Computed values

At the r2SCAN meta-GGA level, perovskite RhNdO$_3$ shows a total (electronic + ionic) dielectric constant of 17.8.
According to r2SCAN meta-GGA, MgHgS2 in I-42d has a total (electronic + ionic) dielectric constant of 11.9.
According to r2SCAN meta-GGA, PtCs$_2$ in P6$_3$/mmc, No. 194 has a total (electronic + ionic) dielectric constant of 26.0.
At the r2SCAN+U and HSE06 level, MoVFeO$_7$ in P$\bar{1}$, No. 2 shows a total (electronic + ionic) dielectric constant of 11.4.
At the r2SCAN and r2SCAN+rVV10 level, BaP in P$\bar{6}$2m, No. 189 shows a total (electronic + ionic) dielectric constant of 13.8.
At the r2SCAN meta-GGA level, WRh$_2$Ba$_3$O$_9$ in P6$_3$/mmc, No. 194 shows a total (electronic + ionic) dielectric constant of 19.8.
According to r2SCAN+U and HSE06, Ba3CrTa2O9 in C2/m has a total (electronic + ionic) dielectric constant of 29.1.
According to r2SCAN and HSE06, CuS$_3$O$_9$ in Cc, No. 9 has a total (electronic + ionic) dielectric constant of 5.5.
According to r2SCAN and r2SCAN+rVV10, VInTe$_2$O$_8$ in P2$_1$/c, No. 14 has a total (electronic + ionic) dielectric constant of 17.2.
At the r2SCAN meta-GGA level, 2H-NbLiS$_2$ shows a total (electronic + ionic) dielectric constant of 14.6.
At the r2SCAN meta-GGA level, BiBO$_3$ in P2$_1$/c, No. 14 shows a total (electronic + ionic) dielectric constant of 17.2.
According to r2SCAN and r2SCAN+rVV10, Y2Te2S in Ibam has a total (electronic + ionic) dielectric constant of 19.8.
According to r2SCAN meta-GGA, RhSbTe in P2$_1$3, No. 198 has a total (electronic + ionic) dielectric constant of 29.5.
According to r2SCAN+U and HSE06, FeCa$_2$TeO$_6$ in P$\bar{1}$, No. 2 has a total (electronic + ionic) dielectric constant of 15.7.
According to r2SCAN+U and HSE06, V$_2$FeSe$_4$ in Cm, No. 8 has a total (electronic + ionic) dielectric constant of 19.2.
According to r2SCAN meta-GGA, Ga$_2$BaGe$_2$O$_8$ in C2/c, No. 15 has a total (electronic + ionic) dielectric constant of 8.2. As measured, Ga2BaGe2O8 (phase not stated) has a static permittivity of 7 (ceramic, microwave frequency).